Mg4AuIn2 in I4/mmm / PBEsol+SOC / resistivity at 300 K (a) 7.3 μΩ cm / resistivity at 300 K (c) 14 μΩ cm
Mg2Cr3VS8 in No. 166 / DFT-r2SCAN / mean phonon frequency (Mg) 264 cm-1 / mean phonon frequency (Cr) 231 cm-1 / mean phonon frequency (V) 213 cm-1 / mean phonon frequency (S) 260 cm-1
Ag2HgSnTe3S in No. 8, at 300 K / r²SCAN+rVV10 / lattice thermal conductivity (a) 0.37 W/(m K) / lattice thermal conductivity (b) 0.40 W/(m K) / lattice thermal conductivity (c) 0.40 W/(m K)
BaBiO2I in No. 63, at 300 K / DFT-r2SCAN / lattice thermal conductivity (a) 2.8 W/(m K) / lattice thermal conductivity (b) 0.92 W/(m K) / lattice thermal conductivity (c) 4.6 W/(m K)
PdPt4S8 in R-3m / DFT-r2SCAN / mean on site force constant (Pd) 52 N/m / mean on site force constant (Pt) 314 N/m / mean on site force constant (S) 155 N/m
Ag3CuIn4Te8 in No. 81 / r²SCAN and r²SCAN+rVV10 / electronic permittivity 10.4 / ionic permittivity 2.35 / refractive index 3.23 / birefringence 0.007 / reflectance below the gap 0.278 / electronic polarisability 94.2 Å³ per formula unit
half-Heusler NbRhSn, p-type carriers / HSE06+SOC / Seebeck coefficient at 600 K (doping 1e+18 per cm³) 743 μV/K / Seebeck coefficient at 600 K (doping 1e+19 per cm³) 545 μV/K / Seebeck coefficient at 600 K (doping 1e+20 per cm³) 355 μV/K / Seebeck coefficient at 600 K (doping 1e+21 per cm³) 199 μV/K
filled beta-Mn-type Mo3Pd2N / DFT-r2SCAN / resistivity rise at 300 K 0.39 % per K / resistivity at 77 K 14 μΩ cm / resistivity of 8nm wire along best of three axes at 300 K 200 μΩ cm / current weighted mean free path at 300 K 5.9 nm / Drude lifetime at 300 K 20 fs / electronic thermal conductivity by Wiedemann Franz at 300 K 6.7 W/(m K)
titanium triselenide in No. 11, electron transport / HSE06+SOC / highest power factor over relaxation time (300 K) 26 ×10¹⁰ W/(m K² s) / highest power factor over relaxation time (600 K) 80 ×10¹⁰ W/(m K² s) / highest power factor over relaxation time (900 K) 140 ×10¹⁰ W/(m K² s)
strontium cobalt tungstate in No. 14 / r²SCAN+U and HSE06 / electronic permittivity 4.36 / ionic permittivity 16.2 / refractive index 2.09 / birefringence 0.004 / reflectance below the gap 0.124 / electronic polarisability 15.8 Å³ per formula unit
HfCuGe2 in P4/nmm / DFT-r2SCAN / phonon-limited resistivity at 300 K 21.0 μΩ cm
B8O in No. 8 / DFT-r2SCAN / largest shear thickness coupling k2 0.3 % / largest clamped film e31f 0.20 C/m² / largest harvesting figure 0.61 GPa
monoclinic CaGe2O5, electron transport / r²SCAN+SOC / highest power factor over relaxation time (300 K) 2.5 ×10¹⁰ W/(m K² s) / highest power factor over relaxation time (600 K) 6.8 ×10¹⁰ W/(m K² s) / highest power factor over relaxation time (900 K) 12 ×10¹⁰ W/(m K² s)
ordered PtSe0.25S0.75 in No. 115, at 300 K / DFT-r2SCAN / lattice thermal conductivity within one 100 nm grain (a) 19 W/(m K) / lattice thermal conductivity within one 100 nm grain (b) 19 W/(m K) / lattice thermal conductivity within one 100 nm grain (c) 13 W/(m K)
CaSc2ZrO6 in No. 146 / DFT-r2SCAN / refractive indices for light polarised (across c) 2.064 / refractive indices for light polarised (along c) 1.997
ZrCoGa in P-62m / DFT-r2SCAN / rms displacement at 298 K (Zr, c) 0.064 Å / rms displacement at 298 K (Zr, perpendicular to c) 0.072 Å / rms displacement at 298 K (Co, c) 0.078 Å / rms displacement at 298 K (Co, perpendicular to c) 0.069 Å / rms displacement at 298 K (Ga, c) 0.082 Å / rms displacement at 298 K (Ga, perpendicular to c) 0.072 Å